First-principles data

At the r2SCAN level, FeCoNi2 (space group P4/mmm) (-2% biaxial strain in the (001) plane) shows a D(E) averaged from about 0.2 eV below to about 0.2 eV above EF of 0.555 states/eV per atom, a Fermi-surface average of vF of 4.174 10⁵ m/s, a near-EF spin polarization of -49.77 %, a highest spin moment of any atom of 3.017 μB, a strain energy per atom of 9.486 meV atom⁻¹ and an avg. in-plane stress (+ = tension) of -7.429 GPa.
At the vdW-DF-cx level, LaNiGe (space group #187) shows a D(E) averaged from about 0.2 eV below to about 0.2 eV above EF of 0.929 states/eV per atom and a Fermi-surface average of vF of 3.016 10⁵ m/s.
At the PBEsol level, Y2Pt3PdSi2 (space group #156) shows a D(E) averaged from about 0.2 eV below to about 0.2 eV above EF of 0.431 states/eV per atom, a modulus of rigidity (Hill average) of 58.40 GPa, a Hill Young's modulus EH of 154.9 GPa, an elastic constant C11 of 250.5 GPa, an elastic constant C12 of 149.7 GPa and an elastic constant C13 of 95.19 GPa.
According to r2SCAN, Ti4MoPd (space group #123) has a D(E) averaged from about 0.2 eV below to about 0.2 eV above EF of 1.221 states/eV per atom, a free-carrier plasma energy averaged over all directions of 4.092 eV, an ωp (basal plane) of 4.607 eV, a bare c-axis plasma frequency ωp,c of 2.789 eV, a ρ × λ (directional average) of 9.500 10⁻¹⁶ Ω m² and a basal-plane ρλ of 7.512 10⁻¹⁶ Ω m².
At the r2SCAN level, La3In2 (space group #71) (-3.6% biaxial strain in the (010) plane, other dimensions held) shows a D(E) averaged from about 0.2 eV below to about 0.2 eV above EF of 0.688 states/eV per atom, a strain energy per atom of 26.29 meV atom⁻¹ and an avg. in-plane stress (+ = tension) of -3.961 GPa.
At the LDA (VWN) level, Ta4Au (space group I4/m) shows a D(E) averaged from about 0.2 eV below to about 0.2 eV above EF of 0.868 states/eV per atom.
According to PBEsol, NiCuIn (space group Imma) has a D(E) averaged from about 0.2 eV below to about 0.2 eV above EF of 0.422 states/eV per atom, a modulus of rigidity (Hill average) of 50.37 GPa, a Hill Young's modulus EH of 131.6 GPa, a free-carrier plasma energy averaged over all directions of 4.132 eV, a ρ × λ (directional average) of 15.45 10⁻¹⁶ Ω m² and a Hill-averaged Poisson ratio of 0.306.
At the optPBE-vdW level, Ti2CuGe (space group #123) (-0.5% biaxial strain in the (001) plane) shows a D(E) averaged from about 0.2 eV below to about 0.2 eV above EF of 1.017 states/eV per atom, a Fermi-surface average of vF of 2.574 10⁵ m/s, a strain energy per atom of 0.268 meV atom⁻¹ and an avg. in-plane stress (+ = tension) of -0.542 GPa.
At the PBEsol level, TiCrC2 (space group R3m) shows a D(E) averaged from about 0.2 eV below to about 0.2 eV above EF of 0.082 states/eV per atom, a modulus of rigidity (Hill average) of 210.0 GPa, a Hill Young's modulus EH of 513.4 GPa, an elastic constant C11 of 547.0 GPa, an elastic constant C12 of 167.2 GPa and an elastic constant C13 of 174.9 GPa.
At the r²SCAN+rVV10 level, ScGeSe3 (space group #36) (+1% biaxial strain in the (010) plane, other dimensions held) shows a D(E) averaged from about 0.2 eV below to about 0.2 eV above EF of 0.241 states/eV per atom, a strain energy per atom of 1.894 meV atom⁻¹ and an avg. in-plane stress (+ = tension) of 1.266 GPa.
According to BEEF-vdW, LaBiRuAlO6 (space group #146) has a D(E) averaged from about 0.2 eV below to about 0.2 eV above EF of 0.472 states/eV per atom, a near-EF spin polarization of -95.65 % and a highest spin moment of any atom of 0.737 μB.
At the r2SCAN level, Ti3MoAl4 (space group #12) shows a D(E) averaged from about 0.2 eV below to about 0.2 eV above EF of 0.669 states/eV per atom.
According to PBEsol, Cu2SnS3 (space group Imm2) (+2% biaxial strain in the (001) plane, other dimensions held) has a D(E) averaged from about 0.2 eV below to about 0.2 eV above EF of 0.088 states/eV per atom, a strain energy per atom of 7.946 meV atom⁻¹ and an avg. in-plane stress (+ = tension) of 3.102 GPa.
At the SOGGA level, NbZr2 (space group #191) shows a D(E) averaged from about 0.2 eV below to about 0.2 eV above EF of 1.253 states/eV per atom and a Fermi-surface average of vF of 3.331 10⁵ m/s.
According to PBEsol, Cu5Sn (space group #12) has a D(E) averaged from about 0.2 eV below to about 0.2 eV above EF of 0.270 states/eV per atom.
According to PBEsol+SOC, La2FeZnO6 (space group #148) (at 15 GPa) has a D(E) averaged from about 0.2 eV below to about 0.2 eV above EF of 0.521 states/eV per atom, a highest spin moment of any atom of 1.654 μB and a maximum on-site orbital magnetic moment (absolute value) of 0.056 μB.